H_i defect in amorphous In-Ge oxide, cation ratio In:Ge = 5:1 (sample-averaged) was studied in r²SCAN + transition-state theory (remark: a learned potential made the glass; the activation energy is too high, to judge by measurements on In-Ga-Zn oxides), where its log10 of the defect diffusion coefficient in cm²/s for charge state +1 at 100 °C equals -16.9, its log10 of the defect diffusion coefficient in cm²/s for charge state +1 at 200 °C equals -13.8, its log10 of the defect diffusion coefficient in cm²/s for charge state +1 at 300 °C equals -11.7 and its log10 of the defect diffusion coefficient in cm²/s for charge state +1 at 400 °C equals -10.3.
H_i in a-Ga2O3 (independent structural model 5 with 180 atoms) was studied in DD-PBE0 + transition-state theory with r²SCAN prefactors (remark: a learned potential made the glass; the activation energy is too high, to judge by measurements), where its log₁₀(D / cm² s⁻¹) at 100 °C for EF = E_CBM, including trapping at q = -1 equals -38.6, its log₁₀(D / cm² s⁻¹) at 200 °C for EF = E_CBM, including trapping at q = -1 equals -30.6, its log₁₀(D / cm² s⁻¹) at 300 °C for EF = E_CBM, including trapping at q = -1 equals -25.5 and its log₁₀(D / cm² s⁻¹) at 400 °C for EF = E_CBM, including trapping at q = -1 equals -21.9.
H_i defect in amorphous In-Ga oxide, cation ratio In:Ga = 1:5 (independent structural model 4 with 180 atoms) was studied in DD-PBE0 + transition-state theory with r²SCAN prefactors (remark: a learned potential made the glass; the activation energy is too high, to judge by measurements), where its log₁₀(D / cm² s⁻¹) at 100 °C for EF = E_CBM, including trapping at q = -1 equals -26.7 and its log₁₀(D / cm² s⁻¹) at 200 °C for EF = E_CBM, including trapping at q = -1 equals -21.3.
Within DD-PBE0 + transition-state theory with r²SCAN prefactors, H_i defect in amorphous In-W oxide, cation ratio In:W = 5:1 (sample-averaged) (remark: a learned potential made the glass; the activation energy is too high, to judge by measurements on In-Ga-Zn oxides) is found to have a log₁₀(D / cm² s⁻¹) at 100 °C for EF = E_CBM, including trapping at q = -1 of -21.7, a log₁₀(D / cm² s⁻¹) at 200 °C for EF = E_CBM, including trapping at q = -1 of -17.2, a log₁₀(D / cm² s⁻¹) at 300 °C for EF = E_CBM, including trapping at q = -1 of -14.3 and a log₁₀(D / cm² s⁻¹) at 400 °C for EF = E_CBM, including trapping at q = -1 of -12.3.
Within HSE06 + transition-state theory with r²SCAN prefactors, H_i defect in amorphous In-Zn oxide, cation ratio In:Zn = 5:1 (independent structural model 4 with 174 atoms) (remark: a learned potential made the glass; the activation energy is too high, to judge by measurements) is found to have a log10 of the defect diffusion coefficient in cm²/s for charge state +1 at 100 °C of -18.5, a log10 of the defect diffusion coefficient in cm²/s for charge state +1 at 200 °C of -15.1 and a log10 of the defect diffusion coefficient in cm²/s for charge state +1 at 300 °C of -12.8.
Within HSE06 + transition-state theory with r²SCAN prefactors, H_i defect in amorphous In-Ga oxide, cation ratio In:Ga = 1:1 (independent structural model 4 with 180 atoms) (remark: a learned potential made the glass; the activation energy is too high, to judge by measurements) is found to have a log10 of the defect diffusion coefficient in cm²/s for charge state +1 at 100 °C of -18.0 and a log10 of the defect diffusion coefficient in cm²/s for charge state +1 at 200 °C of -14.4.
an O vacancy in amorphous In-Ga-Zn oxide (In:Ga:Zn = 2:1:2) (161-atom sample no. 1) was studied in DD-PBE0 + transition-state theory with r²SCAN prefactors (remark: a learned potential made the glass; not checked against measurements; corrected for the glass's own relaxation), where its log10 of the defect diffusion coefficient in cm²/s for charge state +2 at 100 °C equals -21.2, its log10 of the defect diffusion coefficient in cm²/s for charge state +2 at 200 °C equals -16.6 and its log10 of the defect diffusion coefficient in cm²/s for charge state +2 at 300 °C equals -13.7.
Within HSE06 + transition-state theory with r²SCAN prefactors, interstitial H in amorphous In-Mg oxide (In:Mg = 5:1) (145-atom sample no. 2) (remark: a learned potential made the glass; the activation energy is too high, to judge by measurements on In-Ga-Zn oxides) is found to have a log10 of the defect diffusion coefficient in cm²/s for charge state +1 at 100 °C of -20.9, a log10 of the defect diffusion coefficient in cm²/s for charge state +1 at 200 °C of -16.7, a log10 of the defect diffusion coefficient in cm²/s for charge state +1 at 300 °C of -13.9 and a log10 of the defect diffusion coefficient in cm²/s for charge state +1 at 400 °C of -12.0.